Simulation summary

| formula | space group | case | functional | remark | result |
|---|---|---|---|---|---|
| Al5GaAs4Sb2 | P1 | - | PBE | - | hole mass (harmonic mean over directions) 0.174 m_e |
| MnFePtNi | Pmmm, #47 | - | PBE | - | magnetic moment 1.79 μB per atom |
| ZnGeTi₂O₆ | R3, #146 | ε_biax = -2% in the (0001) plane | PBEsol | - | electron effective mass 1.56 electron masses |
| CdZn₃SeTe₃ | P4/mmm, #123 | - | PET-OMat-S (machine-learned potential) | - | volume 24.3 Å³ per atom |
| NiSn | Pm3̄m, #221 | fixed NiAl cell | SCAN | - | density of states within about 0.2 eV of the Fermi level 0.296 states/eV per atom; mean Fermi velocity 5.583 10⁵ m/s; largest spin moment on one atom 0.000 μB |
| MoTi₃Nb₂N₆ | P4/mmm, #123 | fixed HfTi₃Nb₂N₆ cell | TPSS | - | density of states within about 0.4 eV of the Fermi level 0.531 states/eV per atom |
| CsCl-type IrAl | - | uniaxial ε_[111] = -3%, ε_⊥ = 0 | PBE | doubtful | density of states within about 0.2 eV of the Fermi level 0.223 states/eV per atom |
| Na₂Be₃S₄ | P6̄m2, #187 | ε_biax = +2.4% in the (0001) plane | PBE+D3 | - | mean electronic relative permittivity 3.731; long-wavelength refractive index (mean over directions) 1.932; birefringence (extraordinary less ordinary index) -0.318 |
| MgY₂C₂ | P6̄m2, #187 | - | PET-OMat-S (machine-learned potential) | - | bulk modulus 86 GPa |
| CsCdClI₂ | Pmmm, #47 | - | PBE | - | elastic Debye temperature 133.7 K |
| ordered Ge₀.₂₅Si₀.₇₅C | Pmm2, #25 | 4 GPa | rev-vdW-DF2 | - | volume 11.0 Å³ per atom |
| BaFeCoAs₂ | I4̄m2, #119 | - | PBE | - | lattice constant a 3.921 Å; lattice constant c 12.91 Å; density 6.726 g/cm³; mean distance to the nearest neighbour 2.541 Å; shortest distance from Fe to its first shell of neighbours 2.325 Å; longest distance from Fe to its first shell of neighbours 2.325 Å |